amorphous Ge27Sb10Te41Se22 | r2SCAN with HSE06's shift (remark: a learned potential made the glass; this method failed a lab check: Tauc gap, between like materials) | calculated Tauc gap: 0.753 eV
non-crystalline 64.3SiO2-19Na2O-16.7MgO (mol%) | r2SCAN meta-GGA (remark: a learned potential made the glass) | static dielectric constant: 5.78
non-crystalline Ge29Sb18S53 | r2SCAN meta-GGA (remark: a learned potential made the glass) | static dielectric constant: 18.0
amorphous C41Si39N13O7 at 2.547 g/cm³ | r2SCAN with HSE06's shift (remark: a learned potential made the glass; this method failed a lab check: refractive index) | refractive index at 633 nm: 2.711
non-crystalline Sb50S25Se25 | r2SCAN with HSE06's shift (remark: a learned potential made the glass; this method failed a lab check: Tauc gap, between like materials) | calculated Tauc gap: 0.982 eV
amorphous Hf52La28Al20 oxynitride with 35% N | r2SCAN with HSE06's shift (remark: a learned potential made the glass) | calculated Tauc gap: 3.60 eV | refractive index at 633 nm: 2.237
non-crystalline 58.7HfO2-22.8GeO2-8.7Nb2O5-9.8SiO2 (mol%) | r2SCAN+rVV10 (remark: a learned potential made the glass) | density: 6.585 g/cm³ | Young's modulus: 96.4 GPa | mean coordination of the cations: 5.48 | mean bond length: 1.995 Å | formation energy: -3.06 eV/atom
non-crystalline Hf0.58Sc0.3Al0.12O0.84N0.633 | r2SCAN+rVV10 (remark: a learned potential made the glass) | density: 7.562 g/cm³ | Young's modulus: 160 GPa | mean coordination of the cations: 5.54 | mean bond length: 2.107 Å | formation energy: -2.78 eV/atom
non-crystalline Ge36Ag21Sb12Te31 | r2SCAN+rVV10 (remark: a learned potential made the glass) | density: 6.341 g/cm³ | Young's modulus: 39.2 GPa | mean coordination: 4.22 | mean bond length: 2.748 Å | formation energy: 0.0934 eV/atom
amorphous Sb28S42Se30 | r2SCAN+rVV10 (remark: a learned potential made the glass) | density: 4.173 g/cm³ | Young's modulus: 18.7 GPa | mean bond length: 2.476 Å | formation energy: -0.0871 eV/atom
non-crystalline Al0.6Si0.4O1.016N0.456 | r2SCAN meta-GGA (remark: a learned potential made the glass) | static dielectric constant: 8.16
amorphous As24Ge24Se41.6S10.4 | a learned potential | density: 4.047 g/cm³ | number density: 34.04 atoms/nm³ | mean coordination: 2.727
amorphous Y83Si17 oxynitride with 43% N | r2SCAN+rVV10 (remark: a learned potential made the glass) | density: 4.888 g/cm³ | Young's modulus: 120 GPa | mean coordination of the cations: 5.46 | mean bond length: 2.251 Å | formation energy: -2.77 eV/atom
non-crystalline Sb40S30Se30 | r2SCAN with HSE06's shift (remark: a learned potential made the glass) | refractive index at 1550 nm: 3.038
non-crystalline 41.4In2O3-43.8GeO2-14.8Ga2O3 (mol%) | r2SCAN meta-GGA (remark: a learned potential made the glass) | static dielectric constant: 12.8
non-crystalline 38Ga2O3-45SiO2-17.1In2O3 (mol%) | r2SCAN with HSE06's shift (remark: a learned potential made the glass) | calculated Tauc gap: 3.62 eV | refractive index at 633 nm: 1.790
non-crystalline 75SnO2-19Ga2O3-6ZnO (mol%) | r2SCAN+rVV10 (remark: a learned potential made the glass) | density: 6.266 g/cm³ | Young's modulus: 134 GPa | mean coordination of the cations: 5.49 | mean bond length: 2.022 Å | formation energy: -1.81 eV/atom
non-crystalline 34.2Y2O3-65.8SiO2 (mol%) | r2SCAN meta-GGA (remark: a learned potential made the glass) | static dielectric constant: 11.5
non-crystalline Si0.92Al0.08O0.325N1.09 | r2SCAN+rVV10 (remark: a learned potential made the glass) | density: 2.939 g/cm³ | Young's modulus: 219 GPa | mean coordination of the cations: 4.02 | mean bond length: 1.732 Å | formation energy: -1.46 eV/atom
a-Ni61Ta29Si10 | r2SCAN meta-GGA (remark: a learned potential made the glass) | density: 11.83 g/cm³ | mean coordination: 12.1 | mean bond length: 2.620 Å | formation energy: -0.252 eV/atom
amorphous Al53Si40B7 oxide | r2SCAN meta-GGA (remark: a learned potential made the glass) | static dielectric constant: 5.75
non-crystalline Si0.7Ba0.2La0.1O1.361N0.259 | r2SCAN meta-GGA (remark: a learned potential made the glass) | static dielectric constant: 9.52
non-crystalline 75SiO2-25ZrO2 (mol%) | r2SCAN+rVV10 (remark: a learned potential made the glass) | density: 2.846 g/cm³ | Young's modulus: 66.8 GPa | mean coordination of the cations: 4.34 | mean bond length: 1.750 Å | formation energy: -3.10 eV/atom
non-crystalline Hf0.68Ba0.32O0.672N0.672 | r2SCAN+rVV10 (remark: a learned potential made the glass) | density: 8.012 g/cm³ | Young's modulus: 89.5 GPa | mean coordination of the cations: 5.70 | mean bond length: 2.367 Å | formation energy: -2.52 eV/atom